DFT results

compound & symmetry & case & functional & remark & result \\
\hline
cesium lanthanum oxide CsLaO$_2$ & P6$_3$/mmc & - & GGA-PBE & doubtful & reciprocal of the direction-averaged inverse hole effective mass 1.562 m₀ \\
ZnCdGeSiO$_6$ & R3 & - & r2SCAN meta-GGA & doubtful & reciprocal of the direction-averaged inverse hole effective mass 2.330 m₀ \\
W2Mo2S3Se5 & Cm & +2% biaxial strain in the (100) plane & r²SCAN+D3(BJ) & - & reciprocal of the direction-averaged inverse hole effective mass 0.736 m₀; strain energy per atom 11.71 meV per atom; ⟨σ$_∥$⟩ (tension positive) 4.783 GPa \\
Al2AsSb & Pmm2 & - & PBE+D3 & - & reciprocal of the direction-averaged inverse hole effective mass 0.202 m₀ \\
hafnium zirconium oxide HfZr$_3$O$_8$ & Pm & +2.4% biaxial strain in (001), no Poisson relaxation & DFT-LDA & - & reciprocal of the direction-averaged inverse hole effective mass 2.540 m₀ \\
Cd$_3$Zn$_3$S$_5$Se & P3m1 & - & DFT-LDA & - & reciprocal of the direction-averaged inverse hole effective mass 0.306 m₀ \\
Ba2ZrTiO6 & P4/mmm & at 2 GPa & rev-vdW-DF2 & doubtful & reciprocal of the direction-averaged inverse hole effective mass 1.175 m₀ \\
magnesium zinc oxide Mg$_5$ZnO$_6$ & C2/m & (001)-plane biaxial strain: -2% & GGA-PBE & - & reciprocal of the direction-averaged inverse hole effective mass 1.786 m₀; strain energy per atom 9.180 meV per atom; ⟨σ$_∥$⟩ (tension positive) -7.634 GPa \\